A gain peak (mostly the symmetric C-H stretch of CH3 bonded to N) in the infrared difference spectrum (after less before, reacting groups only, field normal to the surface, 20 cm-1 line width) of the step O-H* + Hf(NEtMe)4 → O-Hf(NEtMe)3* + HNEtMe on Si(100)-(2×1), with one OH and one H on each dimer, and every OH on the same side of the row (1.2 nm² cell) was studied in r2SCAN+rVV10 (remark: not checked against measurements; this method's intensities are noisy on Si and Ge, and weak ones by twofold or more; the product may have lower forms), where its increase in IIR per cell, reported as one line of the same peak amplitude equals 93 km/mol. Within r2SCAN+rVV10, a gain peak (mostly the O-H stretch of OH bonded to Ru and Si) in the infrared difference spectrum (after less before, reacting groups only, field normal to the surface, 20 cm-1 line width) of the step O-H* + RuCp2 → O-Ru(C5H5)* + CpH on (101) surface of α-cristobalite SiO2 with 4.9 Q³ silanols/nm² (A_cell = 1.6 nm²) (remark: not checked against measurements; the product may have lower forms) is found to have an increase in IIR per cell, reported as one line of the same peak amplitude of 6.3 km/mol.